{"formula": "bare (110)-oriented tungsten surface", "case": "O atom (bonded to S, and to W of the surface) of intact adsorbed MeSO3H, at a coverage of 0.88/nm²", "xc": "r2SCAN+rVV10", "remark": "at best metastable, as a reacted form is lower", "bond length O-S [Å]": 1.48, "bond length O-W (to the surface) [Å]": 2.15, "height above the adsorbate-free surface's top heavy atom [Å]": 2.3}